Simulation summary

1. cubic AuRa (space group Pm-3m), (221) slab: r2SCAN work function 2.37 eV
2. tetragonal N5Y4Zr (space group I4/m): r2SCAN+rVV10 polarised reflectance contrast ΔR at 1064 nm 3 points
3. rhombohedral Cs3Mg3O16VW3 (space group R3c): r2SCAN+U magnetic moment 0.00 Bohr magnetons per atom
4. cubic VW (space group Pm-3m), (110) slab: r2SCAN work function 4.88 eV
5. tetragonal Hg2Ni3O8Sb (space group P43212), temperature: 300: r2SCAN+U (remark: without scattering by spins) maximum directional κL at 300 K from the r2SCAN+U phonon Boltzmann transport equation 2.01 W m-1 K-1, average lattice thermal conductivity of the isotopically pure crystal at 300 K (BTE, r2SCAN+U) 1.88 W m-1 K-1, BTE-calculated LTC along the a axis at 300 K using r2SCAN+U 1.80 W m-1 K-1, lattice thermal conductivity along the b axis at 300 K (BTE, r2SCAN+U) 1.80 W m-1 K-1, phonon thermal conductivity in the c direction at 300 K from the BTE with r2SCAN+U force constants 2.01 W m-1 K-1
6. hexagonal CN2TiV2 (space group P63/mmc): r2SCAN formation enthalpy -1.20 eV per atom
7. rhombohedral Ca2O16Zr7 (space group R-3): HSE06 calculated Eg 5.49 eV
8. hexagonal C2MoOTi2 (space group P63/mmc): PBEsol atomic volume 9.8 A^3/atom